DFT (PBEsol) predicts that a neutral N vacancy (next to 1 Ga and 3 In) in InGaN2 (space group P3m1) (36-atom cell) has a mean outward NN displacement Δr around the defect of -0.081 angstrom and a greatest distance moved by any host atom of 0.166 angstrom.

DFT (PBEsol) predicts that a neutral vacancy on the Pt sublattice (V_Pt) in CuAu-type PtNi (32-atom cell) has a mean outward NN displacement Δr around the defect of -0.058 angstrom and a greatest distance moved by any host atom of 0.064 angstrom.

DFT (r2SCAN) gives a neutral vacancy on the N sublattice (V_N) (site 6 of 6) in monoclinic NbTa5N6 (space group Pm, #6) (24-atom cell) a mean outward NN displacement Δr around the defect of -0.007 angstrom and a greatest distance moved by any host atom of 0.084 angstrom.

DFT (PBEsol) gives a neutral Sn-on-Si antisite (Sn_Si) (next to 4 Si) in tetragonal ordered Sn0.25Si0.75 (space group P-4m2, #115) (32-atom cell) a mean outward NN displacement Δr around the defect of 0.184 angstrom and a greatest distance moved by any host atom of 0.185 angstrom.

DFT (r2SCAN) predicts that a neutral Sc vacancy (site 3 of 3) in GaSc5N6 (space group P-6m2) (36-atom cell) has a mean outward NN displacement Δr around the defect of 0.123 angstrom and a greatest distance moved by any host atom of 0.151 angstrom.

DFT (PBEsol) gives a neutral vacancy on the O sublattice (V_O) (next to 3 Mg and 3 Zn) in monoclinic ZnMg2O3 (space group P21/m, #11) (24-atom cell) a mean outward NN displacement Δr around the defect of -0.049 angstrom and a greatest distance moved by any host atom of 0.330 angstrom.

DFT (r2SCAN) gives a neutral As-on-P antisite (site 1 of 5) in Ga4Al4P5As3 (space group Cm) (32-atom cell) a mean outward NN displacement Δr around the defect of 0.054 angstrom and a greatest distance moved by any host atom of 0.073 angstrom.

DFT (PBEsol) gives a neutral Ge vacancy (next to 6 Co and 3 Ti) in Ti3Co3Ge2Si (space group P3) (27-atom cell) a mean outward NN displacement Δr around the defect of -0.214 angstrom and a greatest distance moved by any host atom of 0.524 angstrom.

DFT (PBE) predicts that a neutral Nb-on-Ti antisite in TiNbAl6 (space group Cmmm) (48-atom cell) has a mean outward NN displacement Δr around the defect of 0.011 angstrom and a greatest distance moved by any host atom of 0.015 angstrom.

DFT (r2SCAN) predicts that a neutral vacancy on the Ga sublattice (V_Ga) (site 1 of 4) in trigonal AlGa4InSb6 (space group P3m1, #156) (36-atom cell) has a mean outward NN displacement Δr around the defect of -0.242 angstrom and a greatest distance moved by any host atom of 0.338 angstrom.

DFT (PBEsol) gives a neutral vacancy on the O sublattice (v_O) (next to 1 Nb and 2 V) in monoclinic NbVO4 (space group P21/c, #14) (36-atom cell) a mean outward NN displacement Δr around the defect of 0.230 angstrom and a greatest distance moved by any host atom of 0.346 angstrom.

DFT (PBE) predicts that a neutral vacancy on the Zn sublattice (V_Zn) (site 3 of 3) in monoclinic ordered Mg0.25Zn0.75O (space group Pm, #6) (32-atom cell) has a mean outward NN displacement Δr around the defect of 0.220 angstrom and a greatest distance moved by any host atom of 0.243 angstrom.